Relaxed structures from a DFT study of the gas-phase ligand exchange NbHCl4 + AlH3 → NbH2Cl3 + AlH2Cl

They can include metastable forms and fragments. Learned potentials proposed many of the starting structures.

The products' complex (1 Al, 4 Cl, 4 H and 1 Nb atoms, singlet), relaxed in ωB97X-D3(BJ):
10
pbc="F F F"
Nb -1.118 0.456 0.226
Cl -1.35 2.685 -0.054
Cl -2.124 -0.291 2.105
Cl -1.837 -0.702 -1.624
Cl 2.992 -0.243 0.737
H 0.311 0.744 1.135
Al 1.322 -0.674 -0.454
H 1.485 -1.618 -1.694
H -0.07 -1.058 0.451
H 0.389 0.702 -0.828

The reactants' complex (1 Al, 4 Cl, 4 H and 1 Nb atoms, singlet), relaxed in ωB97X-D3(BJ):
10
pbc="F F F"
Nb 0.237 0.645 0.923
Cl 2.374 1.058 1.551
Cl 0.169 2.246 -0.715
Cl -1.411 1.548 2.188
Cl 0.125 -1.441 1.864
H 1.002 -0.345 -0.477
Al -0.349 -0.948 -1.357
H -1.154 -0.065 -0.118
H -0.512 -2.496 -1.123
H -0.481 -0.204 -2.738
